Compound  Space group  System  Functional  Remark  Principal HFCC A(⁷⁵As), smallest in magnitude [MHz]  Principal HFCC A(⁷⁵As), intermediate in magnitude [MHz]  Principal HFCC A(⁷⁵As), greatest in magnitude [MHz]
zinc-blende GaAs  F-43m  Ag on Ga's site, charge -1, spin 1/2, about C1 symmetry, nucleus: As with 4 Ga at 2.46 to 2.47 Å, 3.96 Å from the atom with the most spin  HSE06 hybrid DFT  sensitive to the k-mesh; the isotropic part lacks core polarization; in a test radical the isotropic part was over 25% off the all-electron value  7.32  8.23  59.5